Calculated properties

Formula & Symmetry & Case & Method & Result \\
\hline
Sr3Y2O6 & I4/mmm & on the lattice of Sr3Sc2O6 & HISS+SOC & calculated smallest direct gap 5.484 eV \\
orthorhombic Ga$_3$AlAsSb$_3$ & Pmm2 & - & PET-MAD-S 1.6 (machine-learned potential) & bulk modulus 54 GPa \\
cubic Al$_2$Pd & Fm$\bar{3}$m & - & GGA-PBEsol & elastic constant C44 40.46 GPa; Poisson's ratio (Hill average) 0.361; longitudinal speed of sound in a polycrystal 5.687 km/s; transverse speed of sound in a polycrystal 2.651 km/s; elastic Debye temperature 345.5 K \\
tetragonal Ru$_2$SrGeAs & I4mm & +3% biaxial strain in the (001) plane, other dimensions held & SCAN & calculated band gap 0.00 eV \\